| compound | space group | theory | remark | ω_max(Γ) [cm⁻¹] |
|---|---|---|---|---|
| Zr3InN | Pm-3m, #221 | PET-OMAD-S (machine-learned potential) | without LO-TO splitting | 535 |